Simulation summary

According to HISS, rhombohedral Ru2AlCu (R-3m) (on the lattice of Ru2NiCu) (remark: doubtful) has a density of electronic states g(E) within roughly 0.2 eV on either side of the Fermi level of 0.329 states/eV per atom.
According to HISS, orthorhombic Si4GeSn3 (Pmm2) has a theoretical VBM–CBM gap of 0.63 eV.
According to HSE06+BSE, tetragonal GaAl3N4 (P-4m2) (-2.4% biaxial strain in the (001) plane) has a refractive index at 589 nm including excitonic effects of 2.247.
At the PET-OMat-S (machine-learned potential) level, YLaSi2 (Amm2) shows a B_0 of 77 GPa.
According to WC, trigonal Ca2Au3 (P-3m1) has a theoretical VBM–CBM gap of 0.00 eV.
According to r2SCAN+D3(BJ), triclinic W2Mo2Se7S (P1) has a V/N of 20.2 Å³ per atom.
According to r²SCAN, monoclinic Cd2MnI5Cl (Cm) (+1.5% uniaxial strain along [100]) has a net magnetization of 0.56 μ_B/atom.
According to r²SCAN, Hg4CdSe4Te (Imm2) has a V/N of 30.6 Å³ per atom.